According to r²SCAN, Sc6PtSe2 (P-62m, #189) has a calculated energy gap of 0.0 eV. According to MACE-MPA-0 (machine-learned potential), In3Al2PSb4 (Cm, #8) has a compression modulus of 48 GPa.